DFT results

HSE06 on r²SCAN geometries predicts that an O atom (neighbours Ga at 2.06 Å (which has 5 O), Zn at 2.12 Å (4 O), In at 2.22 Å (5 O), In at 2.41 Å (4 O), In at 2.55 Å (5 O); 5.05 Å from the defect) at an O vacancy holding one H (charge 0; as H on metal; the missing O was bonded to 1 In, 1 Ga and 1 Zn; nearest metals Zn at 1.4 Å, Ga at 2.0 Å, In at 3.0 Å, In at 3.2 Å and Ga at 3.3 Å) in a-InGaZnO₄ (cooling rate 270 K/ps) (remark: not checked against measurements; a learned potential made the glass; it may ionize in a larger cell; this form is never the stable one in HSE06) has an isotropic component of the ¹⁷O hyperfine tensor of -94.0 MHz, a principal ¹⁷O HFCC (smallest in magnitude) of -77.0 MHz, an intermediate-magnitude principal value of the ¹⁷O hyperfine tensor of -78.0 MHz and a largest-magnitude principal value of the ¹⁷O hyperfine tensor of -128 MHz.